Calculations on Hf₀.₅Zr₀.₅O₂ in the tetragonal P42/nmc phase with 3.12% tellurium substitution on the cation sublattice (stress-free, one quasi-random Zr16Hf15TeO64 cell) with r2SCAN+rVV10 yield a mean Bader charge of Te of 2.51 e, a mean Bader charge of Hf of 2.74 e, a mean Bader charge of Zr of 2.70 e and a mean Bader charge of O of -1.35 e.